- CaMg2Sb2 [P-3m1], (0001) surface, 22.4 Å film: GGA-PBE electron affinity (EA) 2.42 eV
- orthorhombic NbTiZrN3 [Imm2], (010) facet, 8.8 Å thick layer: GGA-PBEsol E_vac − E_F 2.71 eV
- trigonal ZnSiN2 (zinc silicon nitride) [P3m1], (11-20) facet, 9.1 Å thick layer: r²SCAN surface energy per unit area 1.14 J/m^2
- monoclinic Hf3S3TeSe2 [C2/m]: PBE+D3(BJ) E_f -1.41 eV atom⁻¹